We ran r²SCAN on Pd4BiSe in Imma and found that its CIELAB lightness is 78, its a* is 3, its b* (CIELAB color) is 3 and its chroma (C*_ab) is 4.
We ran r²SCAN on LaRhIn5 in P4/mmm and found that its CIELAB lightness is 82, its a* is -1, its b* (CIELAB color) is 3 and its chroma (C*_ab) is 3.
We ran r²SCAN on MgZr3P4 in P2/c and found that its CIELAB lightness is 69, its a* is -1, its b* (CIELAB color) is 5 and its chroma (C*_ab) is 6.
When YNi5Ge2 in Immm is calculated with r²SCAN, the CIELAB lightness is 80, the a* is 1, the b* (CIELAB color) is 5 and the chroma (C*_ab) is 5.
We ran r²SCAN on Zr4Os2C in Fd-3m and found that its CIELAB lightness is 80, its a* is 0.00, its b* (CIELAB color) is 6 and its chroma (C*_ab) is 6.
We ran r²SCAN on SrLa2YCo in P4/mmm and found that its CIELAB lightness is 79, its a* is -5, its b* (CIELAB color) is -2 and its chroma (C*_ab) is 5.
We ran r²SCAN on Mg2Au2Zn in Immm and found that its CIELAB lightness is 84, its a* is 2, its b* (CIELAB color) is -5 and its chroma (C*_ab) is 6.
We ran r2SCAN+rVV10 on Ca2As2Te in I4/mmm and found that its CIELAB lightness is 82, its a* is -5, its b* (CIELAB color) is 40 and its chroma (C*_ab) is 40.
When SrMg5Pt2 in Immm is calculated with r²SCAN, the CIELAB lightness is 86, the a* is 1, the b* (CIELAB color) is 5 and the chroma (C*_ab) is 5.
We ran r²SCAN on LaGe2 in Cmmm and found that its CIELAB lightness is 75, its a* is -1, its b* (CIELAB color) is 0.00 and its chroma (C*_ab) is 1.
When NiGe2 in C2/m is calculated with r²SCAN, the CIELAB lightness is 81, the a* is 2, the b* (CIELAB color) is 3 and the chroma (C*_ab) is 4.
We ran r²SCAN on Zr2CuZn3 in P63/mmc and found that its CIELAB lightness is 78, its a* is 0.00, its b* (CIELAB color) is 5 and its chroma (C*_ab) is 5.
We ran r²SCAN on Ca4CuGa in I422 and found that its CIELAB lightness is 89, its a* is -4, its b* (CIELAB color) is 12 and its chroma (C*_ab) is 13.
We ran r²SCAN on ZrSi in Pnma and found that its CIELAB lightness is 75, its a* is 2, its b* (CIELAB color) is 4 and its chroma (C*_ab) is 4.
We ran r²SCAN on Zr3NbZn2 in P4/mmm and found that its CIELAB lightness is 77, its a* is 1, its b* (CIELAB color) is -3 and its chroma (C*_ab) is 3.
We ran r²SCAN on LaMnRu in Imma and found that its CIELAB lightness is 78, its a* is 2, its b* (CIELAB color) is 0.00 and its chroma (C*_ab) is 2.
When Y3MgIr2PdZn2 in Amm2 is calculated with r²SCAN, the CIELAB lightness is 79, the a* is 2, the b* (CIELAB color) is 2 and the chroma (C*_ab) is 3.
We ran r²SCAN on AgAu7Ga2 in I4/mmm and found that its CIELAB lightness is 93, its a* is -3, its b* (CIELAB color) is 19 and its chroma (C*_ab) is 19.
When Ca2PdPt3Ga4 in P-4m2 is calculated with r²SCAN, the CIELAB lightness is 85, the a* is -2, the b* (CIELAB color) is 9 and the chroma (C*_ab) is 9.
We ran r2SCAN+rVV10 on SrCa2GaN in P4/mmm and found that its CIELAB lightness is 58, its a* is 0.00, its b* (CIELAB color) is -2 and its chroma (C*_ab) is 2.
When TaNbC in P3m1 is calculated with r²SCAN, the CIELAB lightness is 76, the a* is 0.00, the b* (CIELAB color) is 2 and the chroma (C*_ab) is 2.
We ran r²SCAN on Sc2RuZn in Fm-3m and found that its CIELAB lightness is 75, its a* is -7, its b* (CIELAB color) is 1 and its chroma (C*_ab) is 7.
When CaLaGa2 in P4/mmm is calculated with r²SCAN, the CIELAB lightness is 84, the a* is -1, the b* (CIELAB color) is 3 and the chroma (C*_ab) is 3.
When Pt2TaAl in P4/mmm is calculated with r²SCAN, the CIELAB lightness is 75, the a* is 4, the b* (CIELAB color) is 6 and the chroma (C*_ab) is 7.